With ωB97M-V/SMD//B3LYP-D4 with no outer waters, we obtain for aqueous [Hf(HPO4)(H2O)6]²⁺ (dodecahedral, singlet, ligand bound by 2 phosphoryl O, protonated at phosphoryl O; ligand, in any protonation state: phosphate) a Hf charge in Knizia's intrinsic atomic orbital scheme of 1.80 e, a q_IAO(HPO4 ligand) of -1.21 e, an IAO charge per coordinated H2O (avg.) of 0.24 e and an IAO charge on the most positive H of 0.453 e.
With ωB97M-V/SMD//B3LYP-D4 with no outer waters, we obtain for the uncharged aqueous species [Hf(C10H12N2O8)(H2O)2] (dodecahedral, singlet, ligand bound by 2 amine N and 4 carboxyl O; ligand, in any protonation state: ethylenediaminetetraacetate) a Hf charge in Knizia's intrinsic atomic orbital scheme of 1.69 e, an intrinsic atomic orbital charge on the ethylenediaminetetraacetate ligand of -2.09 e, an IAO charge per coordinated H2O (avg.) of 0.20 e and an IAO charge on the most positive H of 0.441 e.
With ωB97M-V/SMD//B3LYP-D4 with no outer waters, we obtain for the uncharged aqueous species [Hf(CHO2)(OH)3(H2O)2] (distorted octahedral, singlet, ligand bound by 1 carboxyl O; ligand, in any protonation state: formate) a Hf charge in Knizia's intrinsic atomic orbital scheme of 1.72 e, a q_IAO(CHO2 ligand) of -0.59 e, an average IAO charge per hydroxide ligand of -0.47 e, an IAO charge per coordinated H2O (avg.) of 0.14 e and an IAO charge on the most positive H of 0.439 e.
With ωB97M-V/SMD//B3LYP-D4 with no outer waters, we obtain for the uncharged aqueous species [Hf(C5H7O2)(OH)3(H2O)] (distorted octahedral, singlet, ligand bound by 2 carbonyl O; ligand, in any protonation state: acetylacetonate) a Hf charge in Knizia's intrinsic atomic orbital scheme of 1.70 e, an intrinsic atomic orbital charge on the acetylacetonate ligand of -0.42 e, an intrinsic atomic orbital (IAO) charge of the aqua ligand of 0.17 e, an average IAO charge per hydroxide ligand of -0.49 e and an IAO charge on the most positive H of 0.438 e.
Calculations on aqueous [HfCl(OH)2(H2O)4]⁺ (pentagonal bipyramidal, singlet) with ωB97M-V/SMD//B3LYP-D4 with no outer waters yield a Hf charge in Knizia's intrinsic atomic orbital scheme of 1.63 e, a net charge on the Cl ligand from IAO population analysis of -0.56 e, an IAO charge per coordinated H2O (avg.) of 0.20 e, an average IAO charge per hydroxide ligand of -0.44 e and an IAO charge on the most positive H of 0.445 e.
Calculations on the [HfF(OH)(H2O)5]²⁺ complex in water (distorted pentagonal bipyramidal, singlet) with ωB97M-V/SMD//B3LYP-D4 with no outer waters yield a Hf charge in Knizia's intrinsic atomic orbital scheme of 1.84 e, a net charge on the F ligand from IAO population analysis of -0.56 e, an IAO fragment charge of the hydroxido ligand of -0.40 e, an IAO charge per coordinated H2O (avg.) of 0.22 e and an IAO charge on the most positive H of 0.451 e.
With ωB97M-V/SMD//B3LYP-D4 with no outer waters, we obtain for aqueous [HfCl3(OH)(H2O)2] (octahedral, singlet) a Hf charge in Knizia's intrinsic atomic orbital scheme of 1.36 e, an average Cl ligand charge (IAO) of -0.48 e, an IAO fragment charge of the hydroxido ligand of -0.32 e, an IAO charge per coordinated H2O (avg.) of 0.20 e and an IAO charge on the most positive H of 0.447 e.
With ωB97M-V/SMD//B3LYP-D4 with no outer waters, we obtain for the uncharged aqueous species [Hf(C2H5O2)(OH)3(H2O)] (distorted octahedral, singlet, ligand bound by 1 alcohol O and 1 alcohol OH, protonated at coordinated alcohol O; ligand, in any protonation state: ethylene glycol) a Hf charge in Knizia's intrinsic atomic orbital scheme of 1.69 e, an intrinsic atomic orbital charge on the ethylene glycol ligand of -0.35 e, an average IAO charge per hydroxide ligand of -0.50 e, an intrinsic atomic orbital (IAO) charge of the aqua ligand of 0.17 e and an IAO charge on the most positive H of 0.435 e.
Calculations on aqueous [Hf(O2)(OH)3(H2O)2]⁻ (distorted pentagonal bipyramidal, singlet, ligand bound by 2 O; ligand, in any protonation state: peroxide) with ωB97M-V/SMD//B3LYP-D4 with no outer waters yield a Hf charge in Knizia's intrinsic atomic orbital scheme of 1.62 e, a q_IAO(O2 ligand) of -1.22 e, an IAO charge per coordinated H2O (avg.) of 0.15 e, an average IAO charge per hydroxide ligand of -0.57 e and an IAO charge on the most positive H of 0.432 e.